Calculated properties

Si dangling bond (backed by two C and one N) with an added S near the nitrided SiO<sub>2</sub>/4H-SiC(11-20) interface, site 0.7 Å into 4H-SiC from slab interface 2 by DFT (r2SCAN) (remark: one site in one model; shallow levels aren't counted; a lower structure may be missing) -> stable charge with the Fermi level at the VBM of 4H-SiC 0.00 e, stable charge with the Fermi level at the CBM of 4H-SiC -1 e
restructured clean m-ZrO<sub>2</sub>(001) after adsorption of 16.8 HF molecules per nm², 1.07 nm² surface cell by r²SCAN+rVV10 (remark: a rebuilt layer, which a real surface needn't reach; from a provisional projection) -> mean ICOHP of the intact back bonds to Zr before the modification (lifted surface O bonded to 2 H of the added atoms) -6.34 eV, mean ICOHP of the intact back bonds to Zr after the modification (lifted surface O bonded to 2 H of the added atoms) -3.19 eV